Computed values

* 2H-molybdenum disulphide, substitutional fluorine impurity at the sulfur site next to a substitutional titanium impurity at the molybdenum site, 2H polytype, at the measured lattice, charge -1: r2SCAN (remark: such values missed their lab check, which had only other elements) initial-state S 2p binding-energy shift from the perfect crystal (one atom 2.3 Å from the defect's centre) -0.87 eV, initial-state Mo 3d binding-energy shift from the perfect crystal (mean over 2 atoms 2.5 Å from the defect's centre) -0.23 eV, initial-state S 2p binding-energy shift from the perfect crystal (mean over 2 atoms 2.6 Å from the defect's centre) -0.94 eV, initial-state S 2p binding-energy shift from the perfect crystal (mean over 2 atoms 3.2 Å from the defect's centre) -0.91 eV, initial-state Mo 3d binding-energy shift from the perfect crystal (one atom 3.3 Å from the defect's centre) -0.54 eV, initial-state Mo 3d binding-energy shift from the perfect crystal (one atom 3.4 Å from the defect's centre) -0.53 eV